Calculated properties

Calculations on the (11-20) surface of Mg2STe [R3m] (8.5 Å film) with GGA-PBEsol yield a surface energy of 0.36 J/m^2.

Calculations on the (010) surface of SrMg5In6 [Cmmm] (14.2 Å film) with LDA (remark: doubtful: it includes the strain energy of another functional's geometry) yield a surface energy of 0.84 J/m^2.

With GGA-PBEsol, we obtain for the (110) face of caesium silver iron chloride double perovskite (14.3 Å thin film) (remark: not the ground state) a surface energy of 0.20 J/m^2.

With BLYP, we obtain for the (11-20) surface of Ta3Se4 [P63/m] (10.0 Å film) (remark: doubtful: it includes the strain energy of another functional's geometry) a surface energy of 1.28 J/m^2.

Calculations on the (010) face of TiNb$_{5}$C$_{6}$ [C2/m, #12] (9.4 Å thin film) with HSE (remark: doubtful: it includes the strain energy of another functional's geometry) yield a surface energy of 3.44 J/m^2.

Calculations on the (110) face of Sc$_{4}$PS$_{4}$ [I4/m, #87] (11.5 Å thin film) with MACE-MPA-0 (machine-learned potential) yield a surface energy of 0.92 J/m^2.

With EAM (force field), we obtain for the (11$\bar{2}$0) face of Ni$_{3}$PdPt$_{2}$ [P3m1, #156] (6.7 Å thin film) a surface energy of 2.14 J/m^2.

With MACE-MPA-0 (machine-learned potential), we obtain for the (10$\bar{1}$0) face of In$_{3}$RhCa$_{3}$Ge$_{2}$ [P$\bar{6}$2m, #189] (12.7 Å thin film) a surface energy of 0.81 J/m^2.

Calculations on the (101) surface of AgTlI2 [I4/mcm] (11.1 Å film) with TM (remark: doubtful: it includes the strain energy of another functional's geometry) yield a surface energy of 0.17 J/m^2.

Calculations on the (110) face of GaZnRhIr [F$\bar{4}$3m, #216] (6.3 Å thin film) with GGA-PBEsol yield a surface energy of 2.02 J/m^2.

Calculations on the (010) face of Sc$_{5}$MgSe$_{6}$ [C2/m, #12] (17.2 Å thin film) with PET-OMat-S (machine-learned potential) yield a surface energy of 0.72 J/m^2.

Calculations on the (010) face of CoY$_{2}$Si$_{2}$ [C2/m, #12] (8.2 Å thin film) with r²SCAN yield a surface energy of 1.78 J/m^2.

With EAM (force field), we obtain for the (100) face of W$_{6}$Ta [I4/mmm, #139] (7.9 Å thin film) a surface energy of 2.88 J/m^2.

With LDA, we obtain for the (110) face of Bi$_{4}$Y$_{5}$Se [I4/m, #87] (20.6 Å thin film) (remark: doubtful: it includes the strain energy of another functional's geometry) a surface energy of 1.01 J/m^2.

Calculations on the (100) face of SnIn$_{4}$Te$_{5}$ [I4/mmm, #139] (8.8 Å thin film) with r2SCAN+SOC (remark: doubtful: it includes the strain energy of another functional's geometry) yield a surface energy of 0.24 J/m^2.

Calculations on the (100) face of ordered Ga$_{0.2}$Al$_{0.8}$N [I$\bar{4}$, #82] (3.5 Å thin film) with HSE yield a surface energy of 3.67 J/m^2.

With r²SCAN, we obtain for the (110) face of ZnCoY$_{2}$ [P4/mmm, #123] (7.2 Å thin film) (remark: doubtful: it includes the strain energy of another functional's geometry) a surface energy of 1.33 J/m^2.

With GGA-PBEsol, we obtain for the (001) face of Zr$_{2}$HfSc [Pnma, #62] (6.4 Å thin film) a surface energy of 1.91 J/m^2.

With HSE, we obtain for the (010) face of Sn$_{3}$Ni$_{3}$Au [Cm, #8] (10.0 Å thin film) (remark: doubtful: it includes the strain energy of another functional's geometry) a surface energy of 1.24 J/m^2.

With MACE-MPA-0 (machine-learned potential), we obtain for the (100) surface of Fe3Pt [I4/mmm] (5.5 Å film) a surface energy of 2.14 J/m^2.

Calculations on the (100) face of Sn$_{2}$Al$_{2}$Ba [P4/nmm, #129] (7.6 Å thin film) with r²SCAN yield a surface energy of 0.47 J/m^2.

Calculations on the (110) face of Mo$_{2}$WTa [P4/mmm, #123] (6.7 Å thin film) with EAM (force field) yield a surface energy of 2.26 J/m^2.

Calculations on the (101) face of ZnMgSr [P4/nmm, #129] (7.9 Å thin film) with N12 (remark: doubtful: it includes the strain energy of another functional's geometry) yield a surface energy of 0.75 J/m^2.

Calculations on the (010) surface of Ta5Mo [Cmmm] (20.8 Å film) with N12 yield a surface energy of 2.83 J/m^2.